[r2SCAN+rVV10 and r2SCAN] SeS in C2, #5 (remark: signs depend on the cell's orientation): e34 = -0.13 C/m², e36 = -0.12 C/m²
[r2SCAN+rVV10 and r2SCAN] ordered Bi2Te1.5S1.5 in R3m, #160 (remark: signs depend on the cell's orientation): e15 = 0.29 C/m², e22 = 0.24 C/m², e31 = 0.15 C/m², e33 = 0.34 C/m²